DFT results

* complex of one oxygen vacancy and 2 fluorine atoms near the m-HfO$_{2}$(001)/a-SiO$_{2}$ interface, d = 0.8 Å from interface 2 into m-HfO$_{2}$: HSE06 (remark: one site in one model; not checked against measurements) −ΔE for the capture of 2 free F atoms, with q = 0 before and after capture 12.71 eV, binding energy (positive if bound) relative to 2 free F atoms (Fermi level at the CBM of monoclinic HfO2) 12.45 eV
* V_N carrying 2 extra F atoms near the SiO$_{2}$/GaN(1$\bar{1}$00) heterointerface, z = 0.5 Å into GaN, with z = 0 at interface 1: HSE06 (remark: one site in one model; its depth differs with its charge; not checked against measurements) −ΔE for the capture of 2 free F atoms, with q = -1 before and after capture 9.79 eV, binding energy relative to 2 free F atoms (positive if bound), Fermi level at the CBM of GaN 9.79 eV